r2SCAN meta-GGA predicts that the tetragonal SrIr<sub>2</sub>As<sub>2</sub> (105) surface [I4/mmm, tetragonal] has a surface energy of 0.66 J/m².

r2SCAN meta-GGA gives the tetragonal BaPd<sub>4</sub>AlSi<sub>2</sub> (101) surface [P4/mmm, tetragonal] (remark: perhaps lowered by a distortion) a surface energy of 1.03 J/m².

DFT (PBEsol) predicts that the orthorhombic Zr<sub>2</sub>Al<sub>5</sub>Ge (110) surface [Cmmm, orthorhombic] has a surface energy of 1.56 J/m².

DFT (PBEsol) gives the orthorhombic Ti<sub>5</sub>Nb<sub>3</sub>SnO (041) surface [C222<sub>1</sub>, orthorhombic] a surface energy of 2.17 J/m².

r2SCAN meta-GGA predicts that the rhombohedral Ag<sub>4</sub>CrSn<sub>3</sub>Te<sub>8</sub> (01-12) surface [R-3m, rhombohedral] has a surface energy of 0.26 J/m².

r2SCAN+rVV10 predicts that the tetragonal Pt<sub>2</sub>ZnAl (111) surface [P4/mmm, tetragonal] has a surface energy of 1.55 J/m².

r2SCAN+rVV10 predicts that the triclinic Mg<sub>4</sub>In<sub>3</sub>Al<sub>5</sub>S<sub>16</sub> (011) surface [P-1, triclinic] has a surface energy of 0.78 J/m².

r2SCAN+rVV10 predicts that the orthorhombic Zr<sub>2</sub>S (210) surface [Pnnm, orthorhombic] has a surface energy of 1.76 J/m².

r2SCAN meta-GGA predicts that the trigonal Ba<sub>24</sub>Ir(BO<sub>3</sub>)<sub>8</sub>P<sub>7</sub> (10-12) surface [P-3m1, trigonal] has a surface energy of 0.80 J/m².

r2SCAN+rVV10 gives the orthorhombic AgNO<sub>3</sub> (100) surface [Pbca, orthorhombic] (alternative termination) a surface energy of 0.36 J/m².

r2SCAN meta-GGA gives the orthorhombic InGaTe<sub>2</sub> (010) surface [Pnnm, orthorhombic] a surface energy of 0.03 J/m².

vdW-DF-cx predicts that the trigonal ZrTe<sub>2</sub> (0001) surface [P-3m1, trigonal] has a surface energy of 0.23 J/m².

r2SCAN meta-GGA predicts that the tetragonal Ni<sub>4</sub>IrB<sub>3</sub> (213) surface [I4/mcm, tetragonal] (spin polarization neglected) has a surface energy of 1.71 J/m².

r2SCAN+rVV10 gives the orthorhombic AgSbS (100) surface [Pnma, orthorhombic] a surface energy of 0.40 J/m².

r2SCAN meta-GGA gives the hexagonal NbRe<sub>2</sub>N<sub>2</sub> (10-11) surface [P6<sub>3</sub>/mmc, hexagonal] a surface energy of 2.74 J/m².

r2SCAN meta-GGA gives the (010) face of monoclinic Na<sub>3</sub>Li<sub>2</sub>NbO<sub>4</sub>(O<sub>2</sub>) [C2/c, monoclinic] a surface energy of 0.55 J/m².